DFT results

| Formula | Space group | System | Theory | Remark | Result |
|---|---|---|---|---|---|
| Ga2InSb3 (100) surface | I-4m2 | d_slab = 4.4 Å | DFT (r2SCAN) | - | surface energy 0.42 J/m^2 |
| Zn3MgO4 | Pm-3m | - | rigid-ion Morse (force field) | - | excess enthalpy over a mechanical mixture of Fm-3m MgO and Fm-3m ZnO 2.578 meV atom⁻¹ |
| FeTa | Pm-3m | - | r²SCAN+rVV10 | - | net magnetic moment μ 0.50 μ_B/atom |
| GeAlAsSe | P4/mmm | - | AM05 | doubtful: it includes the strain energy of another functional's geometry | ΔEf -0.20 eV atom⁻¹ |
| Al5AsSb4 (11-20) surface | R3m | d_slab = 4.3 Å | DFT-PBEsol | - | surface energy 0.53 J/m^2 |
| TiZr3O8 | I-42m | - | DFT-PBEsol | - | ΔEf -3.43 eV atom⁻¹ |
| CrLiSSe | R3m | neutral Li self-interstitial, supercell size: 28 atoms, reference: pure elements | MACE-MPA-0 (machine-learned potential) | - | formation energy E_f -0.57 eV |
| Al3Ga2AsSb4 | Cm | neutral As-on-Al antisite defect (site 2 of 3), supercell size: 30 atoms, reference: pure elements | DFT-PBEsol | doubtful | formation energy E_f 1.50 eV |